First-principles data

* gas-phase reaction Ti(OH)₃Cl + H₂O → Ti(OH)₄ + HCl: CCSD(T)//ωB97X-D3(BJ) (remark: the same calculation in ωB97M-V missed its lab check on activation energies; the saddle lies below the separated products; its basis overbinds saddles with such heavy atoms, so the barrier is probably too low) enthalpic barrier at 298 K from infinitely separated reactants along the singlet reaction path 23.2 kJ/mol
* gas-phase reaction RuO(OH)F₃ + H₂O → RuO(OH)₂F₂ + HF: CCSD(T)//ωB97X-D3(BJ) (remark: the same calculation in ωB97M-V missed its lab check on activation energies; its basis overbinds saddles with such heavy atoms, so the barrier is probably too low) enthalpic barrier at 298 K from infinitely separated reactants along the singlet reaction path 1.0 kJ/mol
* gas-phase reaction In(CH₃)F₂ + HF → InF₃ + CH₄: CCSD(T)//ωB97X-D3(BJ) (remark: the same calculation in ωB97M-V missed its lab check on activation energies; its basis overbinds saddles with such heavy atoms, so the barrier is probably too low) enthalpic barrier at 298 K from infinitely separated reactants along the singlet reaction path 61.5 kJ/mol
* gas-phase ligand-exchange reaction RuH₃(O)F + SiH₄ → RuH₄(O) + SiH₃F: PBE0-D3(BJ)//ωB97X-D3(BJ) (remark: not checked against measurements; a species has a lower, rearranged form) enthalpic barrier at 298 K from infinitely separated reactants along the singlet reaction path 9.0 kJ/mol
* the gas-phase ligand exchange NbF5 + GeH4 → NbHF4 + GeH3F: PW6B95-D3(BJ)//ωB97X-D3(BJ) (remark: not checked against measurements; the saddle lies below the separated products) enthalpic barrier at 298 K from infinitely separated reactants along the singlet reaction path 97.3 kJ/mol
* the gas-phase protolysis Rh(EtCp)(chd) + HCOOH → Rh(HCOO)(chd) + EtCpH, EtCpH: 1-ethylcyclopentadiene, chd: 1,3-cyclohexadiene: ωB97M-V//ωB97X-D3(BJ) (remark: this method missed its lab check on activation energies) enthalpic barrier at 298 K from infinitely separated reactants along the singlet reaction path 115.5 kJ/mol
* abstraction reaction Nb(CH₃)₃Cl₂ + CH₃ → Nb(CH₂)(CH₃)₂Cl₂ + CH₄ in the gas phase: PW6B95-D3(BJ)//ωB97X-D3(BJ) (remark: the same calculation in ωB97M-V missed its lab check on activation energies) enthalpy of activation at 298 K (doublet pathway, from separated reactants) 21.2 kJ/mol
* gas-phase reaction Hf(CH₃O)₄ + CH₃CH₂OH → Hf(CH₃CH₂O)(CH₃O)₃ + CH₃OH: r²SCAN-D4//ωB97X-D3(BJ) (remark: the same calculation in ωB97M-V missed its lab check on activation energies; the saddle lies below the separated products) enthalpic barrier at 298 K from infinitely separated reactants along the singlet reaction path -30.5 kJ/mol
* the gas-phase protolysis Zn(C2H5)(NH2) + NH3 → Zn(NH2)2 + C2H6: PBE0-D3(BJ)//ωB97X-D3(BJ) (remark: the same calculation in ωB97M-V missed its lab check on activation energies) enthalpic barrier at 298 K from infinitely separated reactants along the singlet reaction path 95.3 kJ/mol
* protolytic cleavage of a ligand from ZrF₄ by CH₃CH(CH₃)OH yielding Zr(CH₃CH(CH₃)O)F₃ and HF in the gas phase: PBE0-D3(BJ)//ωB97X-D3(BJ) (remark: the same calculation in ωB97M-V missed its lab check on activation energies; the saddle lies below the separated products) enthalpic barrier at 298 K from infinitely separated reactants along the singlet reaction path -11.3 kJ/mol
* gas-phase reaction SnClF + HF → SnF₂ + HCl: r²SCAN-D4//ωB97X-D3(BJ) (remark: the same calculation in ωB97M-V missed its lab check on activation energies; the saddle lies below the separated products) enthalpic barrier at 298 K from infinitely separated reactants along the singlet reaction path -25.1 kJ/mol
* the gas-phase protolysis Al(CH3CH(CH3)O)(CH3)2 + CH3SH → Al(CH3CH(CH3)O)(CH3S)(CH3) + CH4: PBE0-D3(BJ)//ωB97X-D3(BJ) (remark: the same calculation in ωB97M-V missed its lab check on activation energies) enthalpic barrier at 298 K from infinitely separated reactants along the singlet reaction path 5.3 kJ/mol
* the gas-phase abstraction Ni(Me-amd)2 + H → Ni(CH3NC(CH3)NCH2)(Me-amd) + H2, Me-amd: N,N'-dimethylacetamidinate: PW6B95-D3(BJ)//ωB97X-D3(BJ) (remark: the same calculation in ωB97M-V missed its lab check on activation energies; spin-contaminated) enthalpy of activation at 298 K (doublet pathway, from separated reactants) -16.6 kJ/mol
* the gas-phase ligand exchange HfH(CH3O)3 + SiH4 → HfH2(CH3O)2 + SiH3OCH3: ωB97M-V//ωB97X-D3(BJ) (remark: not checked against measurements; the saddle lies below the separated products) enthalpic barrier at 298 K from infinitely separated reactants along the singlet reaction path 45.8 kJ/mol
* the gas-phase protolysis MnCp2 + HCOOH → Mn(HCOO)Cp + CpH: PW6B95-D3(BJ)//ωB97X-D3(BJ) (remark: the same calculation in ωB97M-V missed its lab check on activation energies; a ground state's spin is unsure) activation enthalpy at 298 K (from separated reactants, sextet path) -1.0 kJ/mol
* gas-phase abstraction Hf(N(CH3)2)3Cp + CH3 → Hf(CH3NCH2)(N(CH3)2)2Cp + CH4: ωB97M-V//ωB97X-D3(BJ) (remark: this method missed its lab check on activation energies) enthalpy of activation at 298 K (doublet pathway, from separated reactants) 30.1 kJ/mol